{"compound": "SnSiC2", "space_group": "P63mc", "method": "GGA-PBE", "computed smallest direct gap [eV]": 2.234}
{"compound": "RhPtPb4", "space_group": "I422", "method": "DFT-LDA", "volume [Å³/atom]": 21.9}
{"compound": "Os4Cd3Si3 (1 0 0)", "space_group": "C2/m", "system": "d_slab = 7.0 Å", "method": "GGA-PBEsol", "surface energy [J/m2]": 1.52}
{"compound": "Bi2Sb2SSe5", "space_group": "C2/m", "method": "PBE+D3(BJ)", "density [g/cm³]": 6.760, "mean distance to the nearest neighbour [Å]": 2.831, "lattice constant a [Å]": 18.85, "lattice constant b [Å]": 4.058, "lattice constant c [Å]": 7.041, "β of the conventional cell [°]": 96.96}
{"compound": "Bi4SSeTe4", "space_group": "C2/m", "system": "ultrathin sheet, 1 monolayer", "method": "PBE+D3(BJ)", "mean distance to the nearest neighbour [Å]": 3.028, "height between the outermost atoms [Å]": 7.258, "lattice constant a [Å]": 4.247, "lattice constant b [Å]": 7.357}
{"compound": "wurtzite GaN", "expt.": "band gap = 3.4 eV (2H)", "method": "AM05", "computed band gap [eV]": 1.92}
{"compound": "Li4H8O4I2BrCl", "space_group": "Pm", "method": "HSE06@PBE", "computed band gap [eV]": 5.22}
{"compound": "GeS2", "space_group": "Ibam", "system": "point defect In(Ge), (001)-oriented, in-plane biaxial strain of -2.4%, 1 of 12 sites doped", "method": "rVV10", "lattice constant a [Å]": 5.658, "lattice constant b [Å]": 8.782, "lattice constant c [Å]": 6.050, "mean distance from the doped site to its 4 nearest neighbours [Å]": 2.516, "change in volume per atom [%]": 1.491}
{"compound": "HfZrSi2", "system": "thin (100)-oriented layer, film thickness ~11 Å, plane indexed on the ordered lattice, Ti replacing the outermost Zr atoms", "method": "r²SCAN", "density of states within about 0.2 eV of the Fermi level [states/eV per atom]": 0.506}
{"compound": "FeCoPd", "space_group": "I4mm", "method": "GGA-PBE", "lattice constant a [Å]": 2.811, "lattice constant c [Å]": 9.834, "density [g/cm³]": 9.453, "mean distance to the nearest neighbour [Å]": 2.488, "shortest distance between two atoms [Å]": 2.397}
{"compound": "Cu2SeBr", "space_group": "R3m", "system": "(11-20) surface, 3.9 Å film", "method": "MACE-MPA-0 (machine-learned potential)", "surface energy [J/m2]": 0.17}
{"compound": "ZnInAlO4", "space_group": "R3m", "system": "(11-20) surface, 6.6 Å film", "method": "WC", "electron affinity [eV]": 4.47}
{"compound": "3R-NbS2", "space_group": "R3m", "system": "ultrathin sheet, 2 ML", "method": "rev-vdW-DF2", "density of states within about 0.2 eV of the Fermi level [states/eV per atom]": 0.856}
{"compound": "Ga2O3", "system": "thin (100)-oriented layer, roughly 12 Å in thickness, outermost Ga sites occupied by In", "method": "GGA-PBEsol", "ionization energy [eV]": 6.76}
{"compound": "LiC6 (10-10)", "space_group": "P6/mmm", "system": "d_slab = 3.7 Å", "method": "optB88-vdW", "density of states within about 0.2 eV of the Fermi level [states/eV per atom]": 0.184}
{"compound": "CuH", "space_group": "P63mc", "system": "neutral Cu vacancy, 48-atom cell, Cu-rich", "method": "GGA-PBEsol", "defect formation energy [eV]": 0.16}
{"compound": "CuIn5Se8", "space_group": "F-43m", "system": "neutral Cu-on-Se antisite (next to 1 Cu and 3 In), 28-atom cell", "method": "r²SCAN", "density of states within about 0.4 eV of the Fermi level [states/eV per atom]": 0.187}
{"compound": "Ag3In", "space_group": "P-6m2", "method": "PBE+D3", "remark": "doubtful", "density of states within about 0.4 eV of the Fermi level [states/eV per atom]": 0.288}
{"compound": "PtNiGe2", "space_group": "Pmc21", "method": "GGA-PBE", "density of states within about 0.2 eV of the Fermi level [states/eV per atom]": 0.283}
{"compound": "AlIn2GaN4", "space_group": "Cm", "method": "GGA-PBE", "density [g/cm³]": 5.889, "mean distance to the nearest neighbour [Å]": 1.993, "lattice constant a [Å]": 12.37, "lattice constant b [Å]": 3.360, "lattice constant c [Å]": 5.868, "β of the conventional cell [°]": 117.9}
{"compound": "Hg2SeTe", "space_group": "R3m", "system": "(11-20) surface, 4.5 Å film", "method": "GGA-PBE", "remark": "doubtful: it includes the strain energy of another functional's geometry", "surface energy [J/m2]": 0.06}
{"compound": "D0a Cu3Al (1 0 0)", "system": "d_slab = 6.3 Å", "method": "EAM (force field)", "surface energy [J/m2]": 1.25}
{"compound": "rock-salt KCl (0 0 1)", "space_group": "Fm-3m", "system": "d_slab = 12.5 Å", "expt.": "surface energy = 0.11 J/m² ((001) face, extrapolated to 0 K, cleavage or contact angle)", "method": "WC", "remark": "doubtful: it includes the strain energy of another functional's geometry", "surface energy [J/m2]": 0.11}
{"compound": "SnBeS2", "space_group": "Cm", "method": "r2SCAN+D3(BJ)", "computed smallest direct gap [eV]": 2.552}